Calculated properties

harmonic transition-state theory on rev-vdW-DF2 predicts that the reaction Mo((CH3)3CN)2Cl2* → Mo(CH3C(CH2)(CH3)N)((CH3)3CN)Cl2* + H* on Mo(110) precovered with 5.7 CH3 per nm² (1.75 nm² cell) (remark: this method missed its lab check on clean surfaces' barriers; may be too fast, as any rise to the separated fragments isn't counted) has a log10 of the reaction probability per collision from the gas (300 °C, if the layer doesn't block it) of 0.0.
harmonic transition-state theory on r2SCAN+rVV10//rev-vdW-DF2 gives the dissociation of adsorbed HCHO into CH2* and O* on Ru(0001) bearing 1.3 1,5-cyclooctadiene per nm² (1.59 nm² cell, cod: 1,5-cyclooctadiene) (remark: the same calculation in rev-vdW-DF2 missed its lab check on clean surfaces' barriers; any barrier to entering the layer is left out) a log10 of the reaction probability per collision from the gas (300 °C, if the layer doesn't block it) of 0.0.